When a free-standing (001) film of 6 cation layers cut from tetragonal (P42/nmc) HfO2 (indexed on a 3.6 × 3.6 × 5.2 Å cell, with 2 NH3 taken up on each face per 25 Å² cell) is calculated with r2SCAN+rVV10 (remark: not checked against measurements; it may have no barrier to the lower form; only metastable), the ⟨q_Bader⟩ of cations in cation layer 1 (surface layer = 1, average of both faces) is 2.61 e, the ⟨q_Bader⟩ of cations in cation layer 2 (surface layer = 1, average of both faces) is 2.66 e and the ⟨q_Bader⟩ of cations in cation layer 3 (surface layer = 1, average of both faces) is 2.66 e. When a freestanding (001)-oriented Hf₀.₅Zr₀.₅O₂ thin film 6 cation layers thick, cut from the ferroelectric orthorhombic Pca2_1 phase (polar axis c, Hf and Zr in alternate planes, at +3% biaxial strain, with 1 × (OH⁻ added on the positive face and H⁺ added on the negative face) per 28 Å² cell) is calculated with r2SCAN+rVV10 (remark: not checked against measurements), the average Bader charge on the cations of cation plane 1, counting from the surface with positive polarization charge is 2.63 e, the average Bader charge on the cations of cation plane 2, counting from the surface with positive polarization charge is 2.67 e, the average Bader charge on the cations of cation plane 3, counting from the surface with positive polarization charge is 2.68 e, the average Bader charge on the cations of cation plane 4, counting from the surface with positive polarization charge is 2.68 e, the average Bader charge on the cations of cation plane 5, counting from the surface with positive polarization charge is 2.66 e and the average Bader charge on the cations of cation plane 6, counting from the surface with positive polarization charge is 2.62 e. We ran r2SCAN+rVV10 on a freestanding (111)-oriented ZrO₂ thin film 5 cation layers thick, cut from the ferroelectric orthorhombic Pca2_1 phase (polar axis [001], H₂O-covered surfaces (4 H₂O/46 Å² each)) (remark: not checked against measurements) and found that its average Bader charge on the cations of cation plane 1, counting from the surface with positive polarization charge is 2.68 e, its average Bader charge on the cations of cation plane 2, counting from the surface with positive polarization charge is 2.68 e, its average Bader charge on the cations of cation plane 3, counting from the surface with positive polarization charge is 2.68 e, its average Bader charge on the cations of cation plane 4, counting from the surface with positive polarization charge is 2.68 e and its average Bader charge on the cations of cation plane 5, counting from the surface with positive polarization charge is 2.69 e.